When the gas-phase dissociative electron attachment e⁻ + WCl(NH2) → WCl + NH2⁻ is calculated with PBE0-D3(BJ)//ωB97X-D3(BJ) (remark: not checked against measurements; a ground state's spin is unsure), the Eth (thermochemical, 0 K) is 3.58 eV.
When Co on the Si site in 4H-SiC (Si_h site, net magnetic moment 3 μB at q = 0 and 4 μB at q = -1, not the lowest-energy form but a metastable one at q = 0) is calculated with r²SCAN + one-dimensional multiphonon theory with HSE06 coupling (remark: the spin is unsure; a lower electronic state was found; from an extrapolated curve; other routes probably dominate; such values missed their lab check badly, and real capture can be far faster), the direct multiphonon-emission cross section for valence-band hole capture at room temperature, q = -1 is 2.2e-15 cm².
When Hf/h-BN free-standing monolayer with a pentagon-heptagon grain boundary, tilt angle 21.8°, homoelemental B-B bonds (one Hf atom) is calculated with r²SCAN+rVV10 (remark: not checked against measurements; an electronic state is unsure), the barrier to cross the sheet from its most stable binding site is 2.69 eV.
When gaseous SnH3(SH) (name: trihydrido(sulfanyl)tin) is calculated with PBE0-D3(BJ)//ωB97X-D3(BJ) (remark: not checked against measurements), the IP_vert is 9.47 eV, the first adiabatic ionization energy is 9.17 eV, the adiabatic electron affinity Eea is 0.36 eV and the vertical detachment energy of the anion is 1.67 eV.
We ran ωB97M-V/SMD//B3LYP-D4 on the aqueous cleavage of the Hf-O bond of Hf(OH)3-OAl(OH)2(H2O) (a cluster model of doped or mixed HfO2) by water (hydrolyzed in pure water, 3 more waters included explicitly) (remark: this method missed its lab check; the metal has fewer neighbors than in many solids, so may react far more easily than its film; the metal may hold too few waters; ωB97M-V's barriers on metals are below measured ones; forms with a further bridge, which can be much lower, were left out) and found that its Δ‡G at 25 °C (greatest increase from the reactants or any preceding local minimum) is 64.4 kJ/mol and its common logarithm of the transition-state theory (TST) rate per bond per second in pure water at 25 °C is 1.5.
We ran transition-state theory on optB88-vdW//r²SCAN+rVV10 on the reaction O-H* + MoO2Cl2 → O-MoOCl2(OH)* at a full inhibitor layer of acetic acid (bound by AcOH + OH* → C2H3O2* + H2O; 3.9 per nm²), less one molecule per cell, on amorphous Ta2O5 with 4.7 OH/nm² (A = 1.27 nm², P = 10 Pa) (remark: not checked against measurements; from a constrained structure, not a true saddle; one patch of a glass that a learned potential made; other bonds change too; the product can fall back, so it assumes a further step that takes 1 s; the slab has a lower form; with estimated vibrations) and found that its log10 of the site-normalized net reaction rate in s⁻¹ at 250 °C, with competing channels neglected is -5.5, its log10 of the site-normalized net reaction rate in s⁻¹ at 400 °C, with competing channels neglected is -5.8 and its log10 of the site-normalized net reaction rate in s⁻¹ at 550 °C, with competing channels neglected is -7.2.
We ran HISS on Sr on Hf's site next to interstitial H in monoclinic HfO2 (P21/c) (net spin 1 μB at charge 0 and 0 μB at charge -1) (remark: one charge is never the lowest (negative U); this method missed its lab check) and found that its (0/-1) acceptor level above the valence band is 1.40 eV and its (0/-1) acceptor level below the conduction band is 5.18 eV.
We ran RPBE + dilute-defect thermodynamics on orthorhombic TiSi2 (Cmcm) (0.2 at.% Ti-rich) (remark: the same calculation in r2SCAN missed its lab check on diffusion in compounds) and found that its effective activation energy for Si vacancy-mediated diffusion along the a axis at 300 °C (formation + migration) is 0.84 eV and its effective diffusion activation energy Ea at 300 °C, Si self-interstitial mechanism, a direction, sum of formation and migration energies is 5.53 eV.
We ran transition-state theory on CCSD(T)//ωB97M-V on the gas-phase reaction Mo(O)Et4 → Mo(O)HEt3 + C2H4 (remark: not checked against measurements) and found that its log10 of the high-pressure-limit unimolecular rate constant k∞ in s⁻¹ at 200 °C is 2.4, its log10 of the high-pressure-limit unimolecular rate constant k∞ in s⁻¹ at 300 °C is 4.2 and its log10 of the high-pressure-limit unimolecular rate constant k∞ in s⁻¹ at 400 °C is 5.5.
We ran r²SCAN+rVV10//rev-vdW-DF2 on C2H6* dissociation to 2 CH3* on the N/Ti termination of TiN(100) (remark: not checked against measurements) and found that its ΔE of reaction with adsorbates at infinite separation is 0.50 eV.
We ran DFT-HSE06 on a defect pair of H at an interstitial site and Ti on the Si site in β-Si3N4 (P63/m) (q = 0, S = 1/2, approximate Cs symmetry) and found that its sum of H atomic spin populations is 0.01 electrons, its sum of N atomic spin populations is 0.07 electrons, its sum of Si atomic spin populations is 0.05 electrons and its sum of Ti atomic spin populations is 0.86 electrons.
When a surface Ru atom (bonded to H and 9 Ru, and to O of the adsorbate; level with the adsorbate-free surface's top heavy atom) beside intact adsorbed O3 on Ru(0001), with a full layer of H in fcc hollows (coverage 0.99 per nm²) is calculated with r²SCAN+rVV10 (remark: at best metastable, as a reacted form is lower; a bond of the surface opens), the Ru-H bond distance is 1.94 Å, the length of the shortest ruthenium–ruthenium bond is 2.60 Å, the longest Ru–Ru bond is 2.78 Å and the length of the Ru-O bond to the adsorbed species is 2.02 Å.